Calculations on Nb$_{2}$AsP (Pc) (at 3 gigapascals) with PBE yield an atomic volume of 17 A^3/atom.
With LDA, we obtain for rock-salt VH an atomic volume of 7 A^3/atom.
Calculations on FeTaTe4 (P2/m) with rev-vdW-DF2 yield an atomic volume of 26 A^3/atom.
With PET-MAD-S 1.6 (machine-learned potential), we obtain for Al$_{4}$C$_{2}$Si (R3m) an isotropic shear modulus μ (Hill approximation) of 34.24 GPa, a modulus of elasticity (Hill average) of 92.46 GPa, a second-order elastic constant C$_{11}$ of 166.2 GPa, a second-order elastic constant C$_{12}$ of 57.21 GPa, a second-order elastic constant C$_{13}$ of 71.21 GPa and a second-order elastic constant C$_{33}$ of 199.8 GPa.
Calculations on Ba2ScNbO6 (P4/mmm) (-2% biaxial strain in the (001) plane) with PBEsol yield a lattice parameter a of 4.011 Å, a lattice parameter c of 8.368 Å, a mass per unit volume of 6.271 g/cm³, an average distance from each atom to its closest neighbor of 2.146 Å, a d$_{min}$(Ba–first shell) of 2.780 Å and a longest Ba–X distance (X = first-shell neighbor) of 3.021 Å.
Calculations on HfMoN$_{2}$ (P$\bar{6}$m2) (+1.6% axial strain along [1$\bar{1}$00] at fixed cross-section) with PBEsol yield a D(E) averaged from about 0.2 eV below to about 0.2 eV above E$_{F}$ of 0.457 states/eV per atom, a total energy per atom referenced to zero strain of 3.397 meV/atom and a longitudinal stress in uniaxial tension (+) or compression (−) of 5.485 GPa.
Calculations on CuZr (Cm) (+2.4% axial strain along [100] at fixed cross-section) with MACE-MPA-0 (machine-learned potential) yield a total energy per atom referenced to zero strain of 3.353 meV/atom and a longitudinal stress in uniaxial tension (+) or compression (−) of 2.487 GPa.
With PBEsol, we obtain for Mn2CuAl (Pmmm) a D(E) averaged from about 0.2 eV below to about 0.2 eV above E$_{F}$ of 0.804 states/eV per atom, an average electron speed at the Fermi level of 3.146 10⁵ m/s, a degree of spin polarisation around E$_{F}$ of -35.89 % and a max. atomic spin moment m$_{s}$ of 2.628 μ_B.
With AM05, we obtain for SrBaRu$_{2}$O$_{6}$ (Fm$\bar{3}$m) (remark: doubtful) a max. atomic spin moment m$_{s}$ of 0.649 μ_B.
Calculations on WHfV$_{2}$O$_{8}$ (Cmmm) with PBE yield a D(E) averaged from about 0.4 eV below to about 0.4 eV above E$_{F}$ of 0.476 states/eV per atom, a degree of spin polarisation around E$_{F}$ of 74.52 % and a max. atomic spin moment m$_{s}$ of 1.192 μ_B.
Calculations on MgCoO$_{2}$ (Pmn2$_{1}$) (-1% isotropic strain within the (010) plane) with PBEsol yield a longest O–X distance (X = first-shell neighbor) of 1.969 Å and a strain along the (010) plane normal of 1.228 %.
With r2SCAN, we obtain for Al$_{2}$TaNbS$_{8}$ (C2) (+3% isotropic strain within the (001) plane) a conduction-band effective mass of 0.76 m0.
Calculations on LiCoOSe (R3m) (at 4.5 gigapascals) with PBEsol (remark: doubtful) yield a hole effective mass (harmonic mean over directions) of 3.077 m0.
With HSE06@PBE, we obtain for KBiO$_{2}$ (R$\bar{3}$m) a calculated bandgap energy of 1.9 eV.
Calculations on CaCdSi$_{2}$O$_{6}$ (C2/c) (keeping the CaZnSi$_{2}$O$_{6}$ lattice) with LDA (remark: without LO-TO splitting) yield a top zone-centre optical mode of 1118 cm-1.
Calculations on a two-dimensional structure of WTe$_{2}$ (uniaxial strain of +2% in the sheet plane, transverse to the shortest primitive vector) with PBEsol yield a calculated bandgap energy of 0.0 eV.